Calculated properties

At the PBE level, ordered Si$_{0.5}$Sn$_{0.5}$ in P6$_{3}$mc shows an energy relative to the P2/c structure of -126.7 meV/atom.
According to LDA+SOC, zinc-blende Sn$_{0.5}$Ge$_{0.5}$ (remark: doubtful: it includes the strain energy of another functional's geometry) has an energy relative to the P2/c structure of -66.03 meV/atom.
According to PBEsol, M-TaYO$_{4}$ has an energy relative to the P2/c structure of 5.84 meV/atom.
According to MS2, M-type LuTaO4 in C2/c (remark: doubtful: it includes the strain energy of another functional's geometry) has an energy relative to the P2/c structure of 0.67 meV/atom.
At the MACE-MPA-0 (machine-learned potential) level, NbYO$_{4}$ in P2/c (Pc before optimization) shows an energy relative to the P2/c structure of 0.00 meV/atom.
According to PBE+D3, SnZnO$_{3}$ in Pnma (remark: doubtful: it includes the strain energy of another functional's geometry) has an energy relative to the P2/c structure of -103.2 meV/atom.